A (11-20) slab of rhombohedral Ga2AsBi in R3m (4.2 Å thick) was studied in revPBE, where its IP equals 4.5 eV. A (0001) slab of hexagonal TiGe in P6_3/mmc (7.6 Å thick) was studied in PBE, where its IP equals 4.6 eV.